Formula; Space group; Method; Remark; Result
Li₇Cu intermetallic; C2/m; PET-OMat-S (machine-learned potential); without LO-TO splitting; highest optical phonon frequency at Γ 365 1/cm
rubidium titanium vanadium fluoride (Rb₄TiVF₁₀); C2/m; HSE; -; magnetization M 0.2 Bohr magnetons per atom